| Formula | Symmetry | Case | Functional | Remark | Result |
|---|---|---|---|---|---|
| cubic TiTaWGa | F-43m | constrained to the TiTaWAl lattice | SCAN+rVV10 | doubtful: the average over energy may be far from the value at the Fermi level itself, and can even change the other way | density of states within about 0.2 eV of the Fermi energy 0.367 states/eV per atom |
| cubic Pt3Ga | Pm-3m | constrained to the Pt3Sn lattice | mBEEF | - | density of states within about 0.2 eV of the Fermi energy 0.639 states/eV per atom; average band velocity magnitude at E_F 3.384 10⁵ m/s |
| rutile VO2 | - | (110)-plane biaxial strain: +1.5% | r2SCAN | - | density of states within about 0.2 eV of the Fermi energy 0.477 states/eV per atom; spin polarization near the Fermi level 100 %; largest local spin magnetic moment μ_spin 1.005 Bohr magnetons; elastic strain energy 8.117 meV per atom; average in-plane stress (σ_xx + σ_yy)/2 (tensile > 0) 8.479 GPa |
| Ti2PtPd | Cmmm | - | TM | - | density of states within about 0.2 eV of the Fermi energy 1.085 states/eV per atom; average band velocity magnitude at E_F 3.780 10⁵ m/s |
| hexagonal BaGeSb | P-6m2 | - | PBEsol+D3(BJ) | doubtful | density of states within about 0.2 eV of the Fermi energy 0.544 states/eV per atom; average band velocity magnitude at E_F 6.020 10⁵ m/s |
| tetragonal SrAuSi3 | I4mm | - | rSCAN | - | density of states within about 0.2 eV of the Fermi energy 0.230 states/eV per atom |
| hexagonal InCu | P63/mmc | at 5 gigapascals | r2SCAN | - | density of states within about 0.2 eV of the Fermi energy 0.416 states/eV per atom; average band velocity magnitude at E_F 10.74 10⁵ m/s |
| tetragonal Ti3Zn2Ga | P4/mmm | - | SCAN+rVV10 | - | density of states within about 0.2 eV of the Fermi energy 0.879 states/eV per atom |
| tetragonal Y2ScInO | P4/mmm | - | r2SCAN+rVV10 | - | density of states within about 0.2 eV of the Fermi energy 0.680 states/eV per atom |
| tetragonal Pt2Ag | I4/mmm | - | r2SCAN | - | density of states within about 0.2 eV of the Fermi energy 1.105 states/eV per atom; average band velocity magnitude at E_F 3.518 10⁵ m/s; free-carrier plasma energy averaged over all directions 6.024 eV; intraband plasma frequency ω_p (E ∥ ab) 6.722 eV; intraband plasma frequency ω_p (E ∥ c) 4.300 eV; (ρλ)_avg over directions 7.056 10⁻¹⁶ Ω m² |
| rhombohedral Ca3La2 | R-3m | at 8 gigapascals | HSE06 | - | density of states within about 0.2 eV of the Fermi energy 0.877 states/eV per atom |
| monoclinic Ga4Se3S2 | C2/m | - | PBEsol | - | density of states within about 0.2 eV of the Fermi energy 0.197 states/eV per atom; shear modulus (VRH average) 33.59 GPa; Young's modulus (Voigt–Reuss–Hill average) 84.05 GPa; polycrystalline Poisson's ratio ν (Hill average) 0.251; longitudinal sound velocity v_l (polycrystalline) 4.326 km/s; shear sound speed (polycrystalline) 2.494 km/s |
| hexagonal TiPtSi | P63mc | - | PBEsol | - | density of states within about 0.2 eV of the Fermi energy 0.336 states/eV per atom; shear modulus (VRH average) 75.71 GPa; Young's modulus (Voigt–Reuss–Hill average) 198.8 GPa; total energy with respect to the Pnma structure 91.74 meV per atom; polycrystalline Poisson's ratio ν (Hill average) 0.313; longitudinal sound velocity v_l (polycrystalline) 5.277 km/s |
| tetragonal HfAu2Zn | P4/mmm | - | HISS | - | density of states within about 0.2 eV of the Fermi energy 0.465 states/eV per atom; average band velocity magnitude at E_F 7.077 10⁵ m/s |
| RuNiZnGa | F-43m | - | optB88-vdW | - | density of states within about 0.2 eV of the Fermi energy 0.412 states/eV per atom; average band velocity magnitude at E_F 5.116 10⁵ m/s |
| CdAg | I41/amd | - | HSE06 | - | density of states within about 0.2 eV of the Fermi energy 0.247 states/eV per atom |